Calculated properties

| formula | symmetry | theory | resistivity ρ at 300 K [μΩ·cm] |
|---|---|---|---|
| SrZn5 | P6/mmm | r²SCAN | 15.2 |